tetragonal Pb9O4Br10 (P4/n) was studied in r²SCAN+rVV10, where its average volume per atom equals 27 A^3/atom.

Within r²SCAN+U, NaSrCrF6 (P21/c) is found to have a Cr local moment of 2.38 Bohr magnetons.

Within r²SCAN, hexagonal ZnNiTb (P-62m) is found to have a G of 32.6 GPa, a modulus of elasticity of 87.7 GPa, a Poisson's ratio (μ) of 0.35, a density of 8.93 g/cm^3, a B of 94.9 GPa and a universal anisotropy index (5G_V/GR + KV/KR − 6) of 0.26.

monoclinic Zr3HfMg2N6 (C2/m) was studied in r²SCAN, where its absorption cross section per unit volume of a small sphere in water from 400 to 700 nm equals 9.7 μm²/μm³ and its absorption cross section per unit volume of a small sphere in water from 700 to 1350 nm equals 30 μm²/μm³.